Computed values

B11 TiCu, at 8 GPa by GGA-PBE => product of resistivity and electron mean free path in the ab plane 9.428 10⁻¹⁶ Ω m², ρ0λ along c 13.70 10⁻¹⁶ Ω m²